First-principles data

Task: estimate the r²SCAN ΔSCF on HSE06 geometries result for an O atom (bonded to 1 Zn at 1.95 Å and 2 Hf at 2.09 to 2.16 Å; 3.1 Å from the defect's centre; 0.2 Å into the amorphous HfO2 from the interface) at interstitial O (charge -2; 0.8 Å into the amorphous In3GaZn2O8 from the interface) in a stack of a-HfO2/a-In3GaZn2O8 stack (remark: atoms' shifts narrowly missed their lab check; one small model of the interface; includes a wider rearrangement of the stack).
Answer: O 1s core-level shift with respect to the mean binding energy in the interior of a-HfO2 without the defect -0.25 eV

Q: What does LAK ΔSCF on r²SCAN geometries give for an O atom (neighbours Ga at 1.95 Å (which has 4 O), Ga at 1.99 Å (4 O), Zn at 2.11 Å (5 O), In at 2.33 Å (5 O); 1.64 Å from the defect) at an O vacancy (charge +2; the missing O was bonded to 2 In, 1 Ga and 1 Zn; nearest metals Ga at 1.6 Å, Zn at 1.9 Å, In at 2.5 Å, In at 2.7 Å and In at 3.3 Å) in amorphous multicomponent oxide with In, Ga and Zn cations in a mole ratio of 2:1:2 (remark: not checked against measurements; a learned potential made the glass; includes a lasting rearrangement of the glass; without the cell's charged background, about 0.2 eV higher per unit of positive charge)?
A: The O 1s core-level binding energy shift relative to the O average in the defect-free film is 0.76 eV.

Task: estimate the r²SCAN ΔSCF on HSE06 geometries result for an O atom (bonded to 3 Zr at 2.02 to 2.12 Å; 2.7 Å from the defect's centre; 4.3 Å into the amorphous ZrO2 from the interface) at an O vacancy (charge +1; spin moment 1 μB; 5.6 Å into the amorphous ZrO2 from the interface) in a stack of a-ZrO2/a-Al2O3 stack (remark: atoms' shifts narrowly missed their lab check; one small model of the interface; the mean of any spin-split line; includes a wider rearrangement of the stack).
Answer: O 1s core-level shift with respect to the mean binding energy in the interior of a-ZrO2 without the defect -0.14 eV

Q: What does HSE06 ΔSCF on r²SCAN geometries give for Sc on Hf's site next to a vacancy of O in HfZrO4 (Pc) (polar orthorhombic phase, Hf and Zr in alternate (001) planes, charge +1, on the O site with 2 Hf at 2.04 to 2.13 Å and 1 Zr at 2.17 Å, atom: O with 1 Hf at 2.05 Å, 1 Sc at 2.13 Å and 1 Zr at 2.18 Å, 2.1 Å from the defect) (remark: such values missed their lab check)?
A: The O 1s binding energy shift with respect to the corresponding site in the pristine bulk is 0.13 eV and the O 1s core-level shift with respect to the site-averaged pristine bulk value is -0.11 eV.